First-principles data

Formula	Symmetry	Case	Functional	Result	measured
monoclinic IrRh4Sc	C2/m	wavelength: 633, thickness: 10	PBEsol	yellowness (b*) 9; metric chroma (C*) 9; total solar absorptance of a smooth, flat surface 25 %; luminous transmittance in daylight (10 nm film) 15 %; bandwidth of hyperbolic dispersion 0.00 eV; reflectance difference between polarizations at 633 nm 4 points	-
rhombohedral Zn2Ir2Li	R-3m	-	r2SCAN+rVV10	bandwidth of hyperbolic dispersion 0.06 eV; metric chroma (C*) 5; CIELAB lightness 81; a* (CIE 1976 L*a*b*) -5; yellowness (b*) -3; lowest plasma energy Ep over electric-field directions 2.52 eV	-
cubic trilithium niobate	I-43m	-	HSE06	net magnetic moment μ 0.00 μB/atom	-
wurtzite boron nitride	-	-	r2SCAN	static k value 6.9	BN (phase not stated): static permittivity = 7.1
trigonal Sn5Sb4Te3	P3m1	-	rev-vdW-DF2	E_f -0.12 eV/atom	-
rhombohedral Li3SeCl	R3m	-	r2SCAN+rVV10	E_f -1.65 eV/atom	-
orthorhombic TiMgB4	Immm	-	r2SCAN	ρ 3.57 g/cc; energy above the lowest-energy combination of other phases 72 meV per atom; cohesive energy per atom 5.76 eV/atom; DOS at the Fermi level 0.24 per eV per atom	-
macedonite (lead(II) titanate)	-	-	r2SCAN	ρ 7.60 g/cc; energy above the lowest-energy combination of other phases -27 meV per atom; cohesive energy per atom 5.75 eV/atom	density = 7.82 g/cm³ (macedonite, tetragonal, natural mineral)